{"compound": "V2MoTe5Se", "space_group": "Cm", "method": "r²SCAN+rVV10", "Bader partial charge averaged over V sites [e]": 1.14, "Bader partial charge averaged over Mo sites [e]": 0.80, "Bader partial charge averaged over Te sites [e]": -0.46, "Bader partial charge averaged over Se sites [e]": -0.76}
{"compound": "Y₃Co₄Ga₄", "space_group": "I4̄3m", "method": "r²SCAN", "Bader partial charge averaged over Y sites [e]": 1.60, "Bader partial charge averaged over Co sites [e]": -0.57, "Bader partial charge averaged over Ga sites [e]": -0.63}